DFT results

Within r2SCAN+rVV10, Na2KSb in Fm-3m, No. 225 is found to have a ρ of 3.05 g/cm3, a formation energy with respect to competing phases of -18 meV/atom and a cohesive energy (E_coh) of 2.08 eV per atom.
GeS (germanium monosulfide) in Cmcm, No. 63 was studied in r2SCAN+rVV10, where its ρ equals 3.63 g/cm3, its formation energy with respect to competing phases equals 28 meV/atom and its cohesive energy (E_coh) equals 3.84 eV per atom. Experiment gives GeS (Pnma) a cohesive energy of 715 kJ/mol (heats of formation). Experiment gives GeS (amorphous) a density of 3.31 g/cm³ (freshly precipitated powder).
Mg3MnTe4 in P-3m1 was studied in r2SCAN+rVV10, where its ρ equals 5.16 g/cm3, its formation energy with respect to competing phases equals 33 meV/atom and its cohesive energy (E_coh) equals 3.25 eV per atom.
Sc2O2S (scandium oxysulfide) in P63/mmc, No. 194 was studied in r²SCAN, where its ρ equals 3.78 g/cm3, its formation energy with respect to competing phases equals -34 meV/atom and its cohesive energy (E_coh) equals 6.66 eV per atom.
sulvanite copper niobium selenide was studied in r2SCAN+rVV10, where its ρ equals 5.63 g/cm3, its formation energy with respect to competing phases equals -72 meV/atom and its cohesive energy (E_coh) equals 4.32 eV per atom.
Within r²SCAN, Sc12Ni5Al in Immm is found to have a ρ of 4.08 g/cm3, a formation energy with respect to competing phases of 4 meV/atom, a cohesive energy (E_coh) of 4.52 eV per atom and a D(EF) of 0.93 per eV per atom.
Within r2SCAN+rVV10, ZnHg2S3 in Cmc21, No. 36 is found to have a ρ of 6.70 g/cm3, a formation energy with respect to competing phases of 32 meV/atom and a cohesive energy (E_coh) of 2.52 eV per atom.
Within r²SCAN, FeTiAs in P-62m, No. 189 is found to have a ρ of 7.12 g/cm3, a formation energy with respect to competing phases of 25 meV/atom, a cohesive energy (E_coh) of 4.75 eV per atom and a D(EF) of 0.48 per eV per atom.
TiO(SO4) (titanium oxysulfate) in Pnma, No. 62 was studied in r²SCAN, where its ρ equals 2.76 g/cm3, its formation energy with respect to competing phases equals 6 meV/atom and its cohesive energy (E_coh) equals 5.33 eV per atom. When TiO(SO4) (orthorhombic, Pmn21) is measured, the density is 2.96 g/cm³.
Fe3Co5 in P4/mmm was studied in r²SCAN, where its ρ equals 8.49 g/cm3, its formation energy with respect to competing phases equals 21 meV/atom, its cohesive energy (E_coh) equals 4.85 eV per atom and its D(EF) equals 0.79 per eV per atom.
Sc2GeSe in R-3m, No. 166 was studied in r2SCAN+rVV10, where its ρ equals 4.85 g/cm3, its formation energy with respect to competing phases equals 6 meV/atom, its cohesive energy (E_coh) equals 5.24 eV per atom and its D(EF) equals 0.15 per eV per atom.
VMn2O5 in C2/c, No. 15 was studied in r²SCAN, where its ρ equals 4.11 g/cm3, its formation energy with respect to competing phases equals 29 meV/atom and its cohesive energy (E_coh) equals 5.44 eV per atom.
Within GGA-PBEsol, orthorhombic dichromium boride is found to have a ρ of 6.96 g/cm3, a formation energy with respect to competing phases of -7 meV/atom and a D(EF) of 0.93 per eV per atom. In the lab, it shows a density of 6.53 g/cm³ (orthorhombic, calculated from lattice constants).
Al4GeO7 in Pmn21, No. 31 was studied in r²SCAN, where its ρ equals 3.04 g/cm3, its formation energy with respect to competing phases equals 163 meV/atom and its cohesive energy (E_coh) equals 6.00 eV per atom.
MgSO3 in R-3 was studied in r²SCAN, where its ρ equals 2.94 g/cm3, its formation energy with respect to competing phases equals 76 meV/atom and its cohesive energy (E_coh) equals 4.66 eV per atom.
NbScB3 in Cmcm, No. 63 was studied in r²SCAN, where its ρ equals 5.38 g/cm3, its formation energy with respect to competing phases equals 26 meV/atom, its cohesive energy (E_coh) equals 6.67 eV per atom and its D(EF) equals 0.29 per eV per atom.
Within r²SCAN, Li4TiO4 (lithium orthotitanate) in Cmcm, No. 63 is found to have a ρ of 2.61 g/cm3, a formation energy with respect to competing phases of -5 meV/atom and a cohesive energy (E_coh) of 5.07 eV per atom.
Within r2SCAN+rVV10, AlGe2Sb in I-42d is found to have a ρ of 4.67 g/cm3, a formation energy with respect to competing phases of 149 meV/atom and a cohesive energy (E_coh) of 3.64 eV per atom.
IrMn3La2Si4 in P-4m2, No. 115 was studied in r²SCAN, where its ρ equals 6.82 g/cm3, its formation energy with respect to competing phases equals 8 meV/atom, its cohesive energy (E_coh) equals 5.09 eV per atom and its D(EF) equals 0.41 per eV per atom.
beta-K2SO4-type barium orthosilicate was studied in r2SCAN+rVV10, where its ρ equals 5.53 g/cm3, its formation energy with respect to competing phases equals -83 meV/atom and its cohesive energy (E_coh) equals 6.28 eV per atom. Experiment gives it a density of 5.4 g/cm³.
Within r²SCAN, SnZrSrBaO6 in F-43m, No. 216 is found to have a ρ of 6.24 g/cm3, a formation energy with respect to competing phases of 20 meV/atom and a cohesive energy (E_coh) of 6.02 eV per atom.
Within GGA-PBEsol, kotulskite (PdTe) in P63/mmc is found to have a ρ of 9.24 g/cm3, a formation energy with respect to competing phases of 2 meV/atom and a D(EF) of 0.52 per eV per atom. In experiments on it, the density is 9.18 g/cm³ (kotulskite, nickeline type).
Within r²SCAN, BZT (barium zinc tantalate) is found to have a ρ of 7.92 g/cm3, a formation energy with respect to competing phases of -45 meV/atom and a cohesive energy (E_coh) of 6.38 eV per atom. When it is measured, the density is 7.944 g/cm³ (hexagonal perovskite, ceramic, X-ray density).
Within rev-vdW-DF2, AgIn5Se8 in P-42m is found to have a ρ of 5.44 g/cm3 and a formation energy with respect to competing phases of -1 meV/atom.